DFT results

Within DFT-r2SCAN, a free-standing 2D crystal of ZrSnTe4 is found to have an electronic DOS in a window of about ±0.2 eV centered on the Fermi energy of 0.275 states/eV per atom.